BiPbAsI2 [P-6m2] by rVV10 -> lowest zone-centre optic mode frequency (negative when imaginary) -39.52 1/cm
Li₃Ni₃O₈Te [#166] by PBE+U -> average volume per atom 10.2 Å3/atom
2H-CuGaO2 [P63/mmc] by GGA-PBEsol -> ρ 6.271 g/cm^3, mean nearest-neighbour distance 1.882 Å, lattice parameter a 2.974 Å, lattice parameter c 11.43 Å, average distance from the Ga site to its 6 nearest neighbors 1.993 Å; vs measured: CuGaO2 (R-3m): density 6.034 g/cm³ (X-ray)
CoFe [#65] by GGA-PBEsol -> magnetization M 2.18 μB/atom; vs measured: CoFe (phase not stated): saturation moment per atom 2.4 μB (293 K)